Q: What does r²SCAN give for TiFePtGa in F-43m, No. 216?
A: The volume is 14.0 Å³ per atom.

Task: estimate the r²SCAN result for Ca2Au3Zn in Cm, No. 8.
Answer: volume 21.7 Å³ per atom